Calculated properties

When monoclinic Bi2MnFeO6 [Cm] is calculated with r2SCAN+U+rVV10, the mass per unit volume is 7.95 g cm⁻³ and the E_hull (compound itself excluded from the hull) is 43 meV/atom.